Calculated properties

optB88-vdW gives a Pb-on-Ti substitution (Pb_Ti) in β-AuTi3 (space group Pm-3n) (1 of 24 replaced) (remark: doubtful: it includes the strain energy of another functional's geometry) a substitutional energy of 1.4 eV.

HSE06 predicts that Cu substituting for Pt in VPt3 (space group P63/mmc) (1 in 18) (remark: doubtful: the cells may be in different spin or electronic states, so their differences needn't come from the stated change) has a density of electronic states g(E) within roughly 0.4 eV on either side of the Fermi level of 0.510 states/eV per atom, a spin polarisation of the electronic states near the Fermi level of 27.77 %, a total magnetization of the cell of 7.956 μB and a maximum atom-resolved spin moment of 1.712 μB.

r2SCAN predicts that the (110) surface of BiAsSe (space group Pnma) (3.5 Å film) has a mean nearest-neighbour distance of 2.560 Å, a slab thickness between the outermost nuclei of 3.296 Å and a minimum distance between any two atoms of 2.379 Å.

OFR2 predicts that neutral interstitial B (B_i) in Ga3Pd4Ge (space group R3) (calculated in a cell of 32 atoms) has a density of electronic states g(E) within roughly 0.4 eV on either side of the Fermi level of 0.297 states/eV per atom.

r2SCAN+SOC predicts that a Ta-on-Zr substitution (Ta_Zr) (site 3 of 3) in AlRu6Zr5 (space group C2/m) (1 of 10 replaced) has a density of electronic states g(E) within roughly 0.4 eV on either side of the Fermi level of 0.228 states/eV per atom.

r2SCAN+rVV10 gives an Au-on-Sn substitution (Au_Sn) in strontium orthostannate (Sr2SnO4) (space group P4_2/ncm) (1 of 4 replaced) a substitutional energy of 6.5 eV.

PBEsol gives V2MgO5 (space group Cmcm) a maximum atom-resolved spin moment of 0.739 μB.

r2SCAN gives a Ru-on-Ir substitution (Ru_Ir) in IrBaNaH6 (space group F-43m) (1 of 4 replaced) a substitutional energy of 2.7 eV.

r2SCAN+SOC gives the (100) surface of SrPd2Au4 (space group I4/mmm) (3.5 Å film) an E_vac − E_F of 5.4 eV.

LDA gives the (100) surface of MgCd2Se3 (space group C2/m) (11.8 Å film) a theoretical min. direct gap of 0.626 eV.

r2SCAN predicts that SnZnHf4N2 (space group P-6m2) has a density of electronic states g(E) within roughly 0.4 eV on either side of the Fermi level of 0.331 states/eV per atom.

HSE06 gives the (100) facet of FeYGe (space group I4/mmm) (6.0 Å thick) (remark: doubtful) an E_vac − E_F of 3.6 eV.

LDA predicts that a neutral P-on-Al antisite (next to 1 As and 3 P) in Ga3Al3P5As (space group P2) (24-atom cell) has a maximum atom-resolved spin moment of 0.004 μB.

BLYP predicts that the (110) facet of Nb5S2 (space group I4/mmm) (7.1 Å thick) has a density of electronic states g(E) within roughly 0.2 eV on either side of the Fermi level of 1.026 states/eV per atom.

r2SCAN predicts that a neutral Hf antisite on the Zr site (Hf_Zr) (site 1 of 2) in MoZr2HfC4 (space group R3m) (32-atom simulation cell, with respect to the elemental phases) (remark: doubtful: the cell's symmetry or starting geometry may have kept it from a lower structure) has a ΔE_f of -0.2 eV.

r2SCAN-L predicts that a neutral Ir-site vacancy (V_Ir) in Pt2IrTi (space group P4/mmm) (32-atom simulation cell, with respect to the elemental phases) (remark: doubtful: it includes the strain energy of another functional's geometry) has a ΔE_f of 1.4 eV.

HSE06@PBE predicts that the (010) facet of ordered CdS0.6Se0.4 (space group Cm) (4.2 Å thick) has an ionization potential of 6.5 eV.

HSE06 predicts that the (001) facet of Cr2V3 (space group I4/mmm) (7.3 Å thick) has a theoretical electronic band gap of 0.0 eV.

HISS predicts that the neutral Sb self-interstitial (Sb_i) in In4BaSb2 (space group C2/m) (calculated in a cell of 28 atoms) has a density of electronic states g(E) within roughly 0.4 eV on either side of the Fermi level of 0.277 states/eV per atom.

PBEsol+DMFT gives an Ag-on-Ir substitution (Ag_Ir) in IrFe7 (space group P4/mmm) (1 of 4 replaced) a largest long-lived d-shell local moment in the paramagnetic state of 2.202 μB and a maximum instantaneous local moment of a d shell of 2.565 μB.

PBEsol predicts that a two-dimensional (2D) nanosheet of VHfS2Se2 has a density of electronic states g(E) within roughly 0.4 eV on either side of the Fermi level of 0.508 states/eV per atom, a spin polarisation of the electronic states near the Fermi level of 62.87 % and a maximum atom-resolved spin moment of 1.023 μB.

LDA predicts that YCa8 (space group I4/mmm) (remark: doubtful: it includes the strain energy of another functional's geometry) has an E_form of 0.1 eV atom⁻¹.

PBEsol gives the (110) surface of ZnTiO3 (space group P-1) (11.7 Å film) a surface energy σ of 1.0 J/m^2.

GAM predicts that ScPdAuAg (space group I-4m2) has a density of electronic states g(E) within roughly 0.4 eV on either side of the Fermi level of 0.449 states/eV per atom.